DFT results

| Crystal | System | Functional | Remark | Potential energy with respect to the substrate at rest and the projectile at infinite separation [eV] |
|---|---|---|---|---|
| fluorinated monoclinic HfO2(-111), with 18.3 F per nm² | one impact of a neutral 5 eV H atom, incident along the normal, aimed at a point 0.1 Å from the highest Hf atom, on a line that passes 0.54 Å from F 1.8 Å above the top and 0.10 Å from Hf at the top, slab at 0 K, at the moment of the greatest force on the projectile | RPBE on r²SCAN geometries | not checked against measurements; one trajectory, not a mean | 3.15 |
| bare W(100) | one impact of a neutral 15 eV He atom, incident along the normal, on a line that passes 1.16 Å from W at the top and 1.63 Å from W at the top, slab at 0 K, at the moment of the greatest force on the projectile | RPBE on r²SCAN geometries | not checked against measurements; one trajectory, not a mean | 12.18 |
| clean (111)-oriented platinum surface | one impact of a neutral 4 eV Xe atom, at peak projectile force in an impact at 45° to the surface normal on a slab at 0 K, incoming line at perpendicular distances of 1.08 and 1.87 Å from two uppermost Pt atoms | DFT-r2SCAN | not checked against measurements; one trajectory, not a mean | 1.58 |
| Cl-Si(100)(2×1) with one Si-Cl bond on each dimer atom | one impact of a neutral 50 eV Ar atom, incident along the normal, aimed at a point 0.1 Å from the highest atom, which is Cl, on a line that passes 0.10 Å from Cl 1.9 Å above the top and 0.67 Å from Si at the top, slab at 0 K, at the moment of the greatest force on the projectile | r²SCAN+rVV10 on r²SCAN geometries | not checked against measurements; one trajectory, not a mean | 26.39 |
| clean (111)-oriented copper surface | one impact of a neutral 15 eV Ar atom, incident along the normal, aimed at a point 0.1 Å from the middle of the widest gap between the top atoms, on a line that passes 1.36 Å from Cu at the top and 1.47 Å from Cu at the top, slab at 0 K, at the moment of the greatest force on the projectile | r²SCAN+rVV10 on r²SCAN geometries | not checked against measurements; one trajectory, not a mean | 9.07 |
| graphite (0001) | one impact of a neutral 5 eV Ar atom, at peak projectile force in an impact at 45° to the surface normal on a slab at 0 K, incoming line at perpendicular distances of 2.00 and 1.01 Å from two uppermost C atoms | DFT-r2SCAN | not checked against measurements; one trajectory, not a mean | 1.92 |
| rearranged form of amorphous SiO2 with F | one impact of a neutral 15 eV Ar atom, incident along the normal, aimed at a point 0.1 Å from the middle of the widest gap between the top atoms, on a line that passes 1.84 Å from F 0.5 Å below the top and 1.56 Å from O 1.2 Å below the top, slab at 0 K, at the moment of the greatest force on the projectile | PBEsol on r²SCAN geometries | not checked against measurements; one trajectory, not a mean; a learned potential made the glass | 7.24 |